compound	symmetry	case	method	remark	result	experiment
zinc-blende GeSi	F-43m	Ga on Si's site	a hydrogen-like model (on r²SCAN's band mass)	a hydrogen-like estimate	ionisation energy of the defect's deepest level with respect to the closer band edge 0.03 eV; Ga acceptor level above the valence band maximum 0.03 eV	-
K2Ni3S4	Fmmm, no. 69	-	r2SCAN meta-GGA	-	modulus of elasticity in shear 13 GPa; elastic modulus 34 GPa	-
(11-1)-oriented KAlAs2S5 surface	P1, no. 1	-	r2SCAN meta-GGA	-	E_surf 0.37 J m-2	-
CuCrO4	P-1, no. 2	-	r²SCAN+U+rVV10	-	B0 53 GPa	-
(001)-oriented MgNiSi surface	P4/nmm, no. 129	ISPIN = 1	r2SCAN meta-GGA	-	E_surf 0.98 J m-2	-
SrAl2Ge2	I4/mmm	(001) surface	r2SCAN meta-GGA	-	electron work function 1.89 eV	-
Nb2N3	Pnma, no. 62	-	r2SCAN meta-GGA	-	modulus of elasticity in shear 137 GPa; elastic modulus 356 GPa	-
Si7C7H9	Cm	neutral Si vacancy	r2SCAN meta-GGA	-	total magnetic moment change ΔM upon vacancy formation 0.00 Bohr magnetons	-
CdFe16Ge7O32	Cm, no. 8	-	r²SCAN+U	-	net magnetization 0.00 μ_B/atom	-
TiMnSi	P-62m, no. 189	elements: metals	r2SCAN meta-GGA	-	minimum anti-site pair energy 1.42 eV	-
Ni2RhO6	P4_2/mnm, no. 136	-	r2SCAN meta-GGA	the magnetic order is undecided	maximum atomic magnetic moment μ_max 0.62 Bohr magnetons; magnetic polarization J 0.38 T; absolute spin polarisation at the Fermi level 37 %; min(E_non-FM) − EFM 2 meV per magnetic atom	-
Ag2In2TeSe3	C2, no. 5	-	HSE06 hybrid DFT	-	calculated energy band gap 0.92 eV	-
TaN	P6_3/mmc, no. 194	-	r2SCAN meta-GGA	-	ρ 15.28 g/cm^3; signed distance to the hull of all other phases (positive above) 112 meV per atom; cohesive energy (E_coh) 7.62 eV atom⁻¹; electronic density of states at the Fermi level N(EF) 0.14 per eV per atom	TaN (hexagonal, P-62m): cohesive energy 7.8 eV per atom (atomization enthalpy at 298 K, thermochemical cycle); TaN (phase not stated): density 13800 kg/m³
Ba2ScZrO5F	P4mm, no. 99	-	HSE06 hybrid DFT	-	E_f -3.49 eV atom⁻¹	-
VO(OH)	I4/m	-	r2SCAN meta-GGA	-	maximum atomic magnetic moment μ_max 1.51 Bohr magnetons; magnetic polarization J 0.56 T; min(E_non-FM) − EFM 1.4 meV per magnetic atom	-
TiO2	I4/mmm, no. 139	-	r²SCAN+U	-	modulus of elasticity in shear 62 GPa; elastic modulus 168 GPa	TiO2 (phase not stated): shear modulus 111 GPa; TiO2 (rutile, P42/mnm): Young's modulus 283 GPa (ceramic)
CuAu-ordered InGaSb2	-	-	r²SCAN+rVV10	-	ρ 5.63 g/cm^3; signed distance to the hull of all other phases (positive above) 18 meV per atom; cohesive energy (E_coh) 2.99 eV atom⁻¹	-
Ba2Ge3Si	Pnma, no. 62	-	r²SCAN+rVV10	-	atomic volume 29.7 Å³/atom	-
SrCdB2O5	P21/c	(100) surface	r2SCAN meta-GGA	-	ionization potential (IP) 6.07 eV	-
phenacite-type LiZnAsO4	-	-	r2SCAN meta-GGA	-	calculated energy band gap 3.79 eV	-
BaCoGaGe2	I4mm, no. 107	-	r2SCAN meta-GGA	-	atomic volume 20.7 Å³/atom	-
Ba2SnTe4	P2_1, no. 4	-	r²SCAN+rVV10	-	B0 23 GPa	-
(106)-oriented Fe9Co2Cu surface	P4/mmm, no. 123	-	r2SCAN meta-GGA	-	electron work function 4.80 eV	-
(010)-oriented Co2Ge3 surface	C2/c, no. 15	-	r2SCAN meta-GGA	-	electron work function 4.59 eV	-
Pt4In3Ge4	R-3m	-	DFT-LDA	-	ρ 11.48 g/cm^3; signed distance to the hull of all other phases (positive above) 94 meV per atom; electronic density of states at the Fermi level N(EF) 0.30 per eV per atom	-
GdAl7Nb8O32	Pm, no. 6	-	r2SCAN meta-GGA	-	atomic volume 12.2 Å³/atom	-
Zr2N2Se	P63/mmc	-	HSE06 hybrid DFT	-	calculated energy band gap 1.14 eV	-
Ca3Ru2O7	Cmc2_1, no. 36	-	a learned potential, on slabs that it relaxed and DFT didn't	-	area-weighted surface energy of the Wulff shape (MLIP-relaxed slabs, no DFT relaxation) 1.29 J m-2; area fraction of the dominant facet family in the Wulff shape (MLIP-relaxed slabs, no DFT relaxation) 39 %; Wulff shape flatness (MLIP-relaxed slabs, no DFT relaxation) 1.31; elongation of the Wulff construction from slabs optimized with a machine learning interatomic potential but not with DFT 1.01; equilibrium morphology sphericity (slabs optimised by ML potential, not by DFT) 0.88	-
tetragonal PbTiO3	P4mm	-	r2SCAN meta-GGA	-	clamped-ion permittivity ε∞ computed with the r2SCAN functional 5.94	electronic permittivity 7 (300 K)
LiCu3HfTeS3	R3m, no. 160	-	HSE06 hybrid DFT	-	calculated smallest direct band-gap energy Eg,dir 2.69 eV; calculated electronic band gap Eg with SOC included 2.41 eV; ρ 5.22 g/cm^3; signed distance to the hull of all other phases (positive above) 85 meV per atom	-
(210)-oriented CoNiB2 surface	P2_1/m, no. 11	ISPIN = 1	r2SCAN meta-GGA	-	E_surf 1.81 J m-2	-
(001)-oriented Co5Au2Ga2 surface	I4/mmm, no. 139	slab: large	r2SCAN meta-GGA	-	*COOH adsorption energy ΔE from r2SCAN -0.32 eV; *HCOO adsorption energy ΔE from r2SCAN -0.42 eV; ΔEad(COOH) − ΔEad(HCOO) from DFT with r²SCAN 0.09 eV	-